crystal & symmetry & theory & result & expt. \\
\hline
Mo2Cu3O9 & P2_1/m, #11 & DFT-r2SCAN & magnetic moment 0.0 μB per atom & - \\
GaTi3C & Cmcm, #63 & DFT-r2SCAN & K0 157 GPa & - \\
La3RuIn & P63/mmc & DFT-PBEsol & shear elastic modulus 26 GPa; E-modulus 66 GPa & - \\
tribarium silicate & I4/mcm, #140 & r2SCAN+rVV10 & computed bandgap energy 3.9 eV & - \\
Ru2SrB2 & Fddd, #70 & DFT-r2SCAN & magnetic moment 0.0 μB per atom & - \\
ilmenite-type zinc metagermanate & - & DFT-r2SCAN & computed dE_g/d ln V -8.00 eV; band gap pressure coefficient 41.9 meV per GPa; computed direct-gap volume deformation potential aV -8.10 eV & - \\
NaH5P2O6(112) surface & Cc, #9 & DFT-r2SCAN & surface energy γ 0.2 J m⁻² & - \\
BiTi3 & Cmcm, #63 & DFT-r2SCAN & ρ 7.78 g/cm^3; formation energy with respect to competing phases 38 meV/atom; atomisation energy per atom 4.24 eV atom⁻¹; DOS(EF) 0.89 per eV per atom & - \\
titanium(IV) oxide & P-31m, #162 & r2SCAN+U & heat of formation -3.2 eV atom⁻¹ & TiO2 (phase not stated): formation enthalpy = -944.7 kJ/mol (298 K) \\
YScO4 & Cm, #8 & DD-RSH-CAM with spin-orbit coupling & computed bandgap energy 7.0 eV & - \\
chalcopyrite magnesium silicon diphosphide & - & diffusion Monte Carlo on cohesion (with LDA's fixed nodes, against r2SCAN+rVV10) & DMC correction to the cohesive energy -0.19 eV atom⁻¹ & - \\
V2TiO4 & Fd-3m, #227 & r2SCAN+U+rVV10 & K0 186 GPa & - \\